DFT results

Q: What does r²SCAN on r²SCAN+rVV10 geometries give for reacted AlCl3 (split into AlCl2 (on Hf and O) and Cl (on Hf)) on bare, unpassivated (001) surface of the monoclinic polymorph of HfO₂ (coverage = 0.95/nm2) (remark: the surface is metastable, as it has a lower form; other products may be lower)?
A: The ΔE_vac (adsorbate-covered minus adsorbate-free surface) is 1.03 eV.

Task: estimate the r²SCAN on r²SCAN+rVV10 geometries result for intact adsorbed SnCl2 on hydroxylated α-Al₂O₃(0001) termination with 15.3 μ-OH/nm² (coverage = 0.73/nm2).
Answer: ΔE_vac (adsorbate-covered minus adsorbate-free surface) 1.25 eV